Compound, Symmetry, Method, Result
monoclinic Pd2Cu3, No. 12, r2SCAN, resistivity times mean free path along worst axis 13.2 ×10⁻¹⁶ Ω m²
hexagonal K2PbO3, No. 193, r2SCAN+SOC, valence spin splitting 0.00 meV; valence spin splitting coefficient α 0.00 eV Å; conduction spin splitting 0.00 meV; conduction spin splitting coefficient α 0.00 eV Å